Formula  Symmetry  Case  Method  Remark  Result
monoclinic HfO2(010) sandwiched between TiN(001) electrodes with an excess of 7.5 O atoms/nm²  -  Ti atom (bonded to 5 N at 2.00 to 2.17 Å; 2.2 Å from the defect's centre; 4.5 Å into the electrode from the electrode's outer plane) at an N vacancy (4.4 Å into the electrode from the electrode's outer plane) in a stack  PBEsol ΔSCF on r2SCAN geometries  atoms' shifts narrowly missed their lab check; one small model of the interface  defect-induced shift in the Ti 2p binding energy of the same atom -0.21 eV; initial-state part of the defect-induced Ti 2p BE shift (same atom, with vs. without the defect) -0.27 eV; core-hole screening contribution to the Ti 2p shift with respect to the same atom in the absence of the defect 0.06 eV
bixbyite In2O3  Ia-3, #206  complex formed by a substitutional Zn impurity at the In site and a substitutional Ti impurity at the In site, charge 0, on the In site with 6 O at 2.18 Å and the In site with 6 O at 2.13 to 2.23 Å, atom: Ti with 6 O at 1.86 to 2.14 Å, part of the defect  PBEsol ΔSCF on r2SCAN geometries  such values missed their lab check, which had only other elements  Ti 2p core-level binding energy shift relative to substitutional Ti on the In site in charge state +1 -0.44 eV